When CuAgAsP$_3$ (P2$_1$/c) is calculated with AMSET without the carriers' screening of phonons (r2SCAN's bands fitted to HSE06's, with spin-orbit coupling), the mobility of holes at 600 K by AMSET is 77 cm²/(V s), the Seebeck coefficient with 10¹⁹ holes per cm³ at 600 K by AMSET is 460 μV/K, the mobility of holes at 600 K by AMSET along the second-best axis is 65 cm²/(V s), the rate at which polar phonons scatter holes in the pure crystal at 600 K is 19.0 per ps, the share of polar phonons in the pure crystal's scattering of holes at 600 K is 60 % and the ratio of the best axis's peak power factor with holes at 600 K by AMSET to the worst axis's at that doping is 2.7.
We ran r2SCAN on HfAl$_4$C$_4$ (R$\bar{3}$m) and found that its shear modulus is 140 GPa and its Young's modulus is 337 GPa.
When SrCu$_4$Zn$_2$ (Pnma) is calculated with a learned potential, Reuss's bound at 300 K, on a structure that the potential relaxed and DFT didn't, the Reuss bulk modulus at 300 K by a learned potential is 69.6 GPa.
When a (310) slab of Ir$_2$Pt$_6$BeSi$_3$ (Cmmm) is calculated with r2SCAN, the surface energy is 2.14 J/m².
We ran r2SCAN on Zn$_3$Ga$_9$O$_{16}$ (P$\bar{4}$m2) and found that its net moment is 0.00 μB per atom.
When CrF2 (P21/c) is calculated with r2SCAN, the largest atomic moment is 3.10 μB, the magnetisation is 1.19 T and the lead of parallel spins over the best other order is 1.4 meV per magnetic atom. As measured, it has an ordered moment of 3.96 μB (for Cr, 4.2 K).
We ran DD-RSH-CAM with spin-orbit coupling on AgCuAl$_2$Te$_4$ (I$\bar{4}$) and found that its calculated excess of the least direct gap over the band gap by DD-RSH-CAM is 0.00 eV.
We ran r2SCAN+rVV10 on AsTe$_2$ (P2$_1$/c) (temperature: 300) and found that its lattice thermal conductivity in its best direction at 300 K by the Boltzmann equation in r2SCAN is 1.13 W/(m K), its mean lattice thermal conductivity with one isotope of each element at 300 K by the Boltzmann equation in r2SCAN is 0.86 W/(m K), its share of the heat-carrying phonons' scattering that is by four-phonon collisions at 300 K by the Boltzmann equation in r2SCAN is 15.2 %, its free path beyond which half of the heat is carried at 300 K by the Boltzmann equation in r2SCAN is 13.8 nm, its lattice thermal conductivity along a at 300 K by the Boltzmann equation in r2SCAN is 1.12 W/(m K) and its lattice thermal conductivity along b at 300 K by the Boltzmann equation in r2SCAN is 0.95 W/(m K).